formula  symmetry  functional  volume per atom [Å3/atom]
LaPdGeN  No. 129  PET-OMat-S (machine-learned potential)  17.8
C$_2$Cl$_4$N$_3$P  No. 63  r²SCAN+D3(BJ)  19.3